freestanding (-111)-oriented monoclinic ZrO2 (P21/c) thin film with a thickness of 6 cation layers, barium doping in the second cation plane, 1 Ba in place of Zr plus 1 O vacancy per 44 Å², bare surfaces
functional: r2SCAN+rVV10
remark: this method missed its lab check
barium segregation energy from the film interior, negative if favorable: -0.346 eV per Ba